First-principles data

Q: What does r2SCAN meta-GGA give for HfCdGeO5 [C2/c, no. 15]?
A: The electron occupation of the 4p subshell per germanium atom is 1.0, the centroid of the occupied Ge 4p PDOS (E_VBM = 0) is -3.79 eV, the electron occupation of the 2p subshell per oxygen atom is 5.0 and the centroid of the occupied O 2p PDOS (E_VBM = 0) is -2.02 eV.